Relaxed structures from a DFT study of RuO(EtCp) adsorbed on Ru(10-15) precovered with 11.8 O per nm²

They can include metastable forms and reference structures, such as a clean host or a free molecule. Learned potentials proposed many of the starting structures, and made any amorphous part.

A slab (C7H9O17Ru81), relaxed in rev-vdW-DF2 with the first 40 atoms held:
114
Lattice="12.5651 0 0 -1.1695 10.7792 0 0 0 27.5" pbc="T T F"
Ru 6.883 0.747 6
Ru 6.591 3.442 6
Ru 6.299 6.136 6
Ru 6.006 8.831 6
Ru 0.308 0.034 6.134
Ru 0.016 2.728 6.134
Ru -0.276 5.423 6.134
Ru -0.569 8.118 6.134
Ru 4.544 1.856 6.803
Ru 4.252 4.551 6.803
Ru 3.96 7.246 6.803
Ru 3.667 9.941 6.803
Ru 10.535 1.143 6.937
Ru 10.242 3.838 6.937
Ru 9.95 6.533 6.937
Ru 9.657 9.227 6.937
Ru 2.498 0.271 7.607
Ru 2.205 2.966 7.607
Ru 1.913 5.661 7.607
Ru 1.621 8.355 7.607
Ru 8.196 2.252 7.741
Ru 7.903 4.947 7.741
Ru 7.611 7.642 7.741
Ru 7.318 10.337 7.741
Ru 0.159 1.381 8.41
Ru -0.134 4.075 8.41
Ru -0.426 6.77 8.41
Ru -0.718 9.465 8.41
Ru 6.149 0.667 8.544
Ru 5.857 3.362 8.544
Ru 5.564 6.057 8.544
Ru 5.272 8.752 8.544
Ru 10.385 2.49 9.214
Ru 10.092 5.185 9.214
Ru 9.8 7.88 9.214
Ru 9.508 10.574 9.214
Ru 3.81 1.777 9.348
Ru 3.518 4.471 9.348
Ru 3.225 7.166 9.348
Ru 2.933 9.861 9.348
Ru 8.357 0.901 10
Ru 8.056 3.612 9.999
Ru 7.787 6.303 9.986
Ru 7.489 8.986 9.988
Ru 1.735 0.18 10.108
Ru 1.463 2.873 10.104
Ru 1.189 5.574 10.117
Ru 0.877 8.285 10.106
Ru 5.921 2.006 10.828
Ru 5.671 4.704 10.827
Ru 5.398 7.408 10.809
Ru 5.09 10.094 10.829
Ru 11.988 1.303 10.929
Ru 11.684 3.996 10.909
Ru 11.388 6.68 10.912
Ru 11.115 9.379 10.931
Ru 3.976 0.448 11.645
Ru 3.673 3.131 11.636
Ru 3.105 8.504 11.636
Ru 3.371 5.836 11.671
Ru 9.712 2.413 11.806
Ru 9.412 5.114 11.825
Ru 9.1 7.806 11.823
Ru 8.817 10.493 11.8
Ru 1.547 1.482 12.368
Ru 1.239 4.277 12.368
Ru 0.967 6.846 12.357
Ru 0.677 9.623 12.382
Ru 7.558 0.826 12.546
Ru 7.26 3.513 12.53
Ru 6.925 6.178 12.553
Ru 6.651 8.936 12.561
O 9.405 0.996 13.204
O 9.085 3.73 13.196
Ru 11.63 5.367 13.224
O 8.753 6.394 13.203
O 8.489 9.111 13.22
O 2.843 0.307 13.328
Ru 11.926 2.591 13.268
O 2.482 2.995 13.259
Ru 11.335 8.076 13.271
O 1.954 8.325 13.329
Ru 4.495 9.983 13.344
Ru 11.075 10.735 13.304
Ru 4.984 4.762 13.37
Ru 4.898 7.341 13.407
Ru 5.283 1.955 13.48
O 7.143 2.16 14.004
O 1.172 5.54 13.962
O 6.11 6.082 14.417
O 5.741 8.84 14.43
O 11.357 3.933 14.499
O 11.083 6.681 14.546
O 5.193 0.423 14.688
O 11.941 1.288 14.663
O 4.787 3.389 14.667
Ru 2.843 6.369 14.654
O 11.076 9.376 14.659
H 2.553 9.667 15.806
H 0.938 8.96 16.03
H 4.977 5.285 16.344
H 4.773 7.988 16.316
C 4.056 5.858 16.396
C 3.946 7.283 16.374
C 1.958 9 16.448
H 2.487 4.242 16.532
C 2.731 5.302 16.509
C 2.549 7.631 16.452
H 0.724 6.329 16.575
C 1.812 6.402 16.567
C 1.912 9.575 17.875
H 1.466 10.578 17.851
H 2.921 9.657 18.302
H 1.304 8.945 18.54

A slab (C7H9O17Ru81), relaxed in rev-vdW-DF2 with the first 40 atoms held:
114
Lattice="12.5651 0 0 -1.1695 10.7792 0 0 0 27.5" pbc="T T F"
Ru 6.883 0.747 6
Ru 6.591 3.442 6
Ru 6.299 6.136 6
Ru 6.006 8.831 6
Ru 0.308 0.034 6.134
Ru 0.016 2.728 6.134
Ru -0.276 5.423 6.134
Ru -0.569 8.118 6.134
Ru 4.544 1.856 6.803
Ru 4.252 4.551 6.803
Ru 3.96 7.246 6.803
Ru 3.667 9.941 6.803
Ru 10.535 1.143 6.937
Ru 10.242 3.838 6.937
Ru 9.95 6.533 6.937
Ru 9.657 9.227 6.937
Ru 2.498 0.271 7.607
Ru 2.205 2.966 7.607
Ru 1.913 5.661 7.607
Ru 1.621 8.355 7.607
Ru 8.196 2.252 7.741
Ru 7.903 4.947 7.741
Ru 7.611 7.642 7.741
Ru 7.318 10.337 7.741
Ru 0.159 1.381 8.41
Ru -0.134 4.075 8.41
Ru -0.426 6.77 8.41
Ru -0.718 9.465 8.41
Ru 6.149 0.667 8.544
Ru 5.857 3.362 8.544
Ru 5.564 6.057 8.544
Ru 5.272 8.752 8.544
Ru 10.385 2.49 9.214
Ru 10.092 5.185 9.214
Ru 9.8 7.88 9.214
Ru 9.508 10.574 9.214
Ru 3.81 1.777 9.348
Ru 3.518 4.471 9.348
Ru 3.225 7.166 9.348
Ru 2.933 9.861 9.348
Ru 8.373 0.907 10.046
Ru 8.032 3.613 9.975
Ru 7.748 6.287 9.996
Ru 7.461 8.986 10.007
Ru 1.756 0.17 10.104
Ru 1.467 2.903 10.116
Ru 1.174 5.57 10.13
Ru 0.899 8.294 10.182
Ru 5.961 2.018 10.829
Ru 5.378 7.402 10.81
Ru 5.101 10.106 10.82
Ru 11.957 1.293 10.937
Ru 11.691 4.003 10.893
Ru 5.684 4.697 10.867
Ru 11.424 6.69 10.919
Ru 11.127 9.371 10.903
Ru 3.983 0.429 11.669
Ru 9.699 2.373 11.729
Ru 3.676 3.113 11.686
Ru 3.374 5.827 11.653
Ru 3.071 8.521 11.696
Ru 8.814 10.543 11.738
Ru 9.412 5.13 11.779
Ru 9.123 7.785 11.781
Ru 1.522 1.517 12.35
Ru 7.323 3.539 12.523
Ru 1.204 4.147 12.463
Ru 0.989 7.034 12.459
Ru 0.691 9.546 12.472
Ru 7.659 0.832 12.551
Ru 6.965 6.201 12.552
Ru 6.715 8.925 12.597
O 8.595 9.173 13.142
Ru 11.85 2.491 13.225
O 9.231 3.684 13.169
Ru 11.601 5.445 13.17
O 8.797 6.376 13.204
Ru 11.305 8.032 13.243
O 2.755 0.311 13.288
O 2.547 2.93 13.333
O 2.178 5.684 13.263
Ru 10.975 10.746 13.274
Ru 5.052 4.64 13.404
Ru 4.71 7.3 13.39
Ru 4.402 10.057 13.414
Ru 5.342 1.972 13.473
O 7.231 2.183 13.97
O 6.588 7.48 14.018
O 6.335 10.292 14.003
O 0.081 4.087 14.185
Ru 2.345 8.442 14.488
O 11.031 6.546 14.567
O 10.872 9.33 14.579
O 4.968 0.587 14.698
O 11.766 1.299 14.668
O 4.834 3.321 14.745
O 4.503 5.888 14.71
O 4.258 8.634 14.764
H -0.166 7.175 15.587
H 0.033 9.882 15.709
C 0.718 7.746 15.86
C 0.819 9.173 15.948
H 2.212 6.124 16.311
C 1.954 7.182 16.304
C 2.113 9.482 16.456
H 2.531 10.479 16.585
C 2.791 8.248 16.754
H 4.646 7.235 16.975
H 4.733 8.995 17.205
C 4.121 8.104 17.402
C 3.935 7.915 18.921
H 3.351 7.01 19.142
H 4.917 7.815 19.401
H 3.418 8.774 19.371

A slab (C7H9O17Ru81), relaxed in rev-vdW-DF2 with the first 40 atoms held:
114
Lattice="12.5651 0 0 -1.1695 10.7792 0 0 0 27.5" pbc="T T F"
Ru 6.883 0.747 6
Ru 6.591 3.442 6
Ru 6.299 6.136 6
Ru 6.006 8.831 6
Ru 0.308 0.034 6.134
Ru 0.016 2.728 6.134
Ru -0.276 5.423 6.134
Ru -0.569 8.118 6.134
Ru 4.544 1.856 6.803
Ru 4.252 4.551 6.803
Ru 3.96 7.246 6.803
Ru 3.667 9.941 6.803
Ru 10.535 1.143 6.937
Ru 10.242 3.838 6.937
Ru 9.95 6.533 6.937
Ru 9.657 9.227 6.937
Ru 2.498 0.271 7.607
Ru 2.205 2.966 7.607
Ru 1.913 5.661 7.607
Ru 1.621 8.355 7.607
Ru 8.196 2.252 7.741
Ru 7.903 4.947 7.741
Ru 7.611 7.642 7.741
Ru 7.318 10.337 7.741
Ru 0.159 1.381 8.41
Ru -0.134 4.075 8.41
Ru -0.426 6.77 8.41
Ru -0.718 9.465 8.41
Ru 6.149 0.667 8.544
Ru 5.857 3.362 8.544
Ru 5.564 6.057 8.544
Ru 5.272 8.752 8.544
Ru 10.385 2.49 9.214
Ru 10.092 5.185 9.214
Ru 9.8 7.88 9.214
Ru 9.508 10.574 9.214
Ru 3.81 1.777 9.348
Ru 3.518 4.471 9.348
Ru 3.225 7.166 9.348
Ru 2.933 9.861 9.348
Ru 8.343 0.903 10.018
Ru 8.059 3.609 9.988
Ru 7.774 6.295 9.987
Ru 7.476 8.982 9.992
Ru 1.752 0.169 10.12
Ru 1.448 2.892 10.102
Ru 1.155 5.581 10.106
Ru 0.887 8.279 10.184
Ru 5.946 1.997 10.847
Ru 5.679 4.71 10.824
Ru 5.395 7.396 10.799
Ru 5.079 10.116 10.82
Ru 11.98 1.288 10.921
Ru 11.687 4 10.919
Ru 11.413 6.697 10.918
Ru 11.111 9.378 10.914
Ru 3.687 3.106 11.64
Ru 3.382 5.822 11.619
Ru 3.98 0.422 11.65
Ru 3.044 8.519 11.669
Ru 9.71 2.432 11.786
Ru 9.391 5.11 11.803
Ru 9.094 7.793 11.802
Ru 8.833 10.488 11.782
Ru 1.53 1.589 12.342
Ru 1.259 4.164 12.368
Ru 7.279 3.516 12.531
Ru 0.998 6.968 12.452
Ru 6.654 8.912 12.525
Ru 0.685 9.519 12.472
Ru 7.595 0.825 12.642
Ru 6.899 6.212 12.568
Ru 12.209 0.045 13.239
O 9.495 1.031 13.186
O 9.125 3.736 13.212
O 8.752 6.396 13.2
Ru 11.325 7.968 13.218
O 8.488 9.08 13.179
O 2.735 0.322 13.257
Ru 11.962 2.655 13.315
O 2.574 2.976 13.332
Ru 11.646 5.324 13.256
O 2.213 5.641 13.293
Ru 4.76 7.245 13.294
Ru 5.07 4.717 13.359
Ru 4.374 10.018 13.409
Ru 5.279 1.976 13.502
O 7.135 2.208 14.033
O 6.258 10.175 14.034
O 6.019 6.159 14.431
O 10.697 9.346 14.422
Ru 2.344 8.381 14.455
O 11.107 6.656 14.575
O 4.951 0.563 14.713
O 12.043 1.284 14.68
O 4.855 3.46 14.714
O 11.717 4.011 14.654
O 4.288 8.51 14.695
H -0.387 9.069 15.572
H 0.391 6.472 15.694
C 0.602 8.705 15.84
C 1.009 7.334 15.924
C 1.694 9.522 16.274
H 1.717 10.61 16.285
C 2.348 7.312 16.41
H 2.959 6.423 16.559
C 2.752 8.665 16.702
H 4.353 10.05 16.891
H 4.814 8.353 17.137
C 4.028 9.096 17.334
C 3.825 9.263 18.852
H 3.065 10.027 19.071
H 3.507 8.321 19.321
H 4.769 9.576 19.317

A slab (O16Ru80), relaxed in rev-vdW-DF2 with the first 40 atoms held:
96
Lattice="12.5651 0 0 -1.1695 10.7792 0 0 0 27.5" pbc="T T F"
Ru 6.883 0.747 6
Ru 6.591 3.442 6
Ru 6.299 6.136 6
Ru 6.006 8.831 6
Ru 0.308 0.034 6.134
Ru 0.016 2.728 6.134
Ru -0.276 5.423 6.134
Ru -0.569 8.118 6.134
Ru 4.544 1.856 6.803
Ru 4.252 4.551 6.803
Ru 3.96 7.246 6.803
Ru 3.667 9.941 6.803
Ru 10.535 1.143 6.937
Ru 10.242 3.838 6.937
Ru 9.95 6.533 6.937
Ru 9.657 9.227 6.937
Ru 2.498 0.271 7.607
Ru 2.205 2.966 7.607
Ru 1.913 5.661 7.607
Ru 1.621 8.355 7.607
Ru 8.196 2.252 7.741
Ru 7.903 4.947 7.741
Ru 7.611 7.642 7.741
Ru 7.318 10.337 7.741
Ru 0.159 1.381 8.41
Ru -0.134 4.075 8.41
Ru -0.426 6.77 8.41
Ru -0.718 9.465 8.41
Ru 6.149 0.667 8.544
Ru 5.857 3.362 8.544
Ru 5.564 6.057 8.544
Ru 5.272 8.752 8.544
Ru 10.385 2.49 9.214
Ru 10.092 5.185 9.214
Ru 9.8 7.88 9.214
Ru 9.508 10.574 9.214
Ru 3.81 1.777 9.348
Ru 3.518 4.471 9.348
Ru 3.225 7.166 9.348
Ru 2.933 9.861 9.348
Ru 8.03 3.615 9.982
Ru 7.751 6.285 9.999
Ru 7.468 8.985 10.012
Ru 1.761 0.176 10.108
Ru 8.372 0.901 10.053
Ru 1.472 2.906 10.128
Ru 1.179 5.567 10.143
Ru 0.896 8.295 10.137
Ru 5.954 2.019 10.844
Ru 5.387 7.412 10.803
Ru 5.114 10.096 10.81
Ru 11.957 1.301 10.936
Ru 11.687 4 10.894
Ru 5.688 4.699 10.887
Ru 11.408 6.692 10.922
Ru 11.113 9.372 10.893
Ru 3.361 5.83 11.647
Ru 3.978 0.415 11.664
Ru 9.693 2.368 11.734
Ru 3.672 3.117 11.683
Ru 3.097 8.519 11.686
Ru 8.831 10.543 11.736
Ru 9.417 5.128 11.788
Ru 9.138 7.782 11.789
Ru 1.521 1.498 12.367
Ru 0.975 7.042 12.367
Ru 0.673 9.545 12.376
Ru 7.32 3.539 12.54
Ru 1.196 4.169 12.491
Ru 7.649 0.819 12.574
Ru 6.971 6.224 12.591
Ru 6.743 8.922 12.604
Ru 11.832 2.481 13.228
O 9.225 3.677 13.175
Ru 11.607 5.477 13.209
O 8.831 6.376 13.232
O 8.649 9.182 13.157
O 2.754 0.228 13.285
O 2.539 2.929 13.319
O 2.16 5.777 13.265
Ru 4.719 7.353 13.319
Ru 11.401 8.059 13.307
Ru 10.997 10.715 13.28
Ru 5.042 4.638 13.412
Ru 4.417 9.994 13.363
Ru 5.313 1.949 13.489
O 7.205 2.168 13.977
O 6.322 10.251 14.017
O 6.58 7.537 14.055
O 0.075 4.048 14.181
O 4.946 0.415 14.616
O 11.695 1.293 14.644
O 4.442 6.027 14.607
O 4.808 3.324 14.729
O 11.503 6.646 14.665
O 11.156 9.387 14.657
